DFT results

threefold-coordinated Ga atom with one dangling bond and three N neighbours, near the interface between SiO₂ and the polar faces of GaN, 0.7 Å into the GaN from interface 1, the Ga face, (0001), of GaN against SiO2, total charge 0, reaction: Ga• + HCl → Ga-Cl + H; RPBE (remark: one path at one site in one model; the released atom ends up bonded, not free; an end point may not be fully relaxed; not checked against measurements); EFS relative to neutral DB + HCl(g): 2.06 eV